formula; functional; remark; result
a single Ta adatom on Al(100); transition-state theory on PBEsol; "the same calculation in r2SCAN+rVV10 missed its lab check on barriers; the adatom is metastable, as it's lower once it enters or rearranges the surface; the prefactor is assumed, and may be tenfold off; only a scale, as the barrier is under 3 kT"; "rate per path of exchange with a surface atom (250 °C) 1.2e+12 s⁻¹; rate per path of exchange with a surface atom (400 °C) 2.5e+12 s⁻¹"
Ir_1 on Au(100); transition-state theory on PBEsol with r²SCAN+rVV10's prefactor; "the same calculation in r2SCAN+rVV10 missed its lab check on barriers; the adatom is metastable, as it's lower once it enters or rearranges the surface; functionals disagree on its spin; the prefactor is assumed, and may be tenfold off; only a scale, as the barrier is under 3 kT"; rate per path of exchange with a surface atom (400 °C) 2.4e+11 s⁻¹